Simulation summary

rev-vdW-DF2 on r²SCAN+rVV10 geometries run on one Na atom on substrate-free graphene with a V6 hole (one C6 ring removed) and one H attached to each of its 6 rim atoms (remark: not checked against measurements) finished: energy barrier for passing through the monolayer from the landing site = 1.00 eV
r²SCAN+rVV10 run on one Zn atom on free-standing graphene with a six-atom hole (one ring) whose 6 rim atoms are replaced by O (remark: not checked against measurements) finished: energy barrier for passing through the monolayer from the landing site = 0.45 eV
r²SCAN+rVV10 run on single Mg adatom on a free-standing pristine 1T-HfS₂ monolayer (remark: not checked against measurements; may not be converged) finished: energy barrier for passing through the monolayer from the landing site = 4.07 eV
HSE06+rVV10 on r²SCAN+rVV10 geometries run on single Mg atom on freestanding monolayer h-BN with a divacancy (remark: not checked against measurements; leaving the opening costs more) finished: energy barrier for passing through the monolayer from the landing site = 0.18 eV
RPBE on r²SCAN+rVV10 geometries run on one Ir atom on free-standing monolayer 1H-WS2 with one S vacancy in the upper face (remark: not checked against measurements; from below, a trap on the path costs more to leave) finished: activation energy for passing through the sheet from above, starting from the landing site = 4.99 eV, Ea for penetration of the sheet from below, from the landing site = 2.69 eV
RPBE on r²SCAN+rVV10 geometries run on single V atom on freestanding 1H-MoSe₂ monolayer with an Se divacancy formed by removing the top and bottom Se atoms of one column (remark: not checked against measurements; leaving the opening costs more) finished: energy barrier for passing through the monolayer from the landing site = 1.59 eV
r²SCAN+rVV10 on rev-vdW-DF2 geometries run on single Sb atom on freestanding 1H-TaS₂ monolayer with an S divacancy formed by removing the top and bottom S atoms of one column (remark: not checked against measurements; noisy, as this method makes the sheet falsely magnetic) finished: energy barrier for passing through the monolayer from the landing site = 0.76 eV
r²SCAN+rVV10 run on one Ir atom on a perfect, vacancy-free 1H-MoS₂ ML sheet (freestanding) (remark: not checked against measurements) finished: energy barrier for passing through the monolayer from the landing site = 3.20 eV